When Br atom loss from gaseous MoBr(CO)3 to form Mo(CO)3 is calculated with r²SCAN-D4//ωB97X-D3(BJ) (remark: not checked against measurements), the dissociation energy at 0 K is 3.11 eV.

When the gas-phase dissociation SeMe(SMe) → Se(SMe) + CH3 is calculated with CCSD(T)//ωB97X-D3(BJ) (remark: not checked against measurements), the dissociation energy at 0 K is 2.29 eV.

When the gas-phase dissociation GaMe2(NiPr2) → GaMe(NiPr2) + CH3 is calculated with B2GP-PLYP-D3(BJ)//ωB97X-D3(BJ) (remark: not checked against measurements), the dissociation energy at 0 K is 3.22 eV.

We ran ωB97M-V//ωB97X-D3(BJ) on H atom loss from gaseous MoH2F2 to form MoHF2 (remark: not checked against measurements; a ground state's spin is unsure) and found that its dissociation energy at 0 K is 2.58 eV.

We ran PBE0-D3(BJ)//ωB97X-D3(BJ) on the gas-phase dissociation Fe(CO)3(OH2) → Fe(CO)2(OH2) + CO (remark: not checked against measurements) and found that its dissociation energy at 0 K is 1.52 eV.

When the gas-phase dissociation SnF4(NHMe2) → SnF4 + HNMe2 is calculated with B2GP-PLYP-D3(BJ)//ωB97X-D3(BJ) (remark: not checked against measurements), the dissociation energy at 0 K is 1.49 eV.

We ran ωB97M-V//ωB97X-D3(BJ) on O atom loss from gaseous HfO2 to form HfO (remark: not checked against measurements) and found that its dissociation energy at 0 K is 5.28 eV.

We ran PBE0-D3(BJ)//ωB97X-D3(BJ) on the gas-phase dissociation Rh(thd)(CO)2 → Rh(CO)2 + thd (thd: 2,2,6,6-tetramethyl-3,5-heptanedionato) (remark: not checked against measurements) and found that its dissociation energy at 0 K is 4.16 eV.

When the gas-phase dissociation ZnClI → ZnI + Cl is calculated with ωB97M-V//ωB97X-D3(BJ) (remark: not checked against measurements), the dissociation energy at 0 K is 4.33 eV.

When the gas-phase dissociation InMe(SMe) → InMe + SMe is calculated with ωB97M-V//ωB97X-D3(BJ) (remark: not checked against measurements), the dissociation energy at 0 K is 1.55 eV.

We ran r²SCAN-D4//ωB97X-D3(BJ) on the gas-phase dissociation ZnCpCl → ZnCp + Cl (remark: not checked against measurements) and found that its dissociation energy at 0 K is 4.33 eV.

We ran ωB97M-V//ωB97X-D3(BJ) on the gas-phase dissociation SnMe2(OH)2 → SnMe(OH)2 + CH3 (remark: not checked against measurements) and found that its dissociation energy at 0 K is 2.91 eV.